[r2SCAN+rVV10] a single Pd adatom on bare InAs(110): distance to the nearest As atom (at the easiest hop's saddle) = 2.52 Å, height above the clean surface's outermost atom (at the easiest hop's saddle) = -0.38 Å, Bader charge (at the easiest hop's saddle) = -0.24 e, magnitude of its Hirshfeld spin moment (at the easiest hop's saddle) = 0.00 μB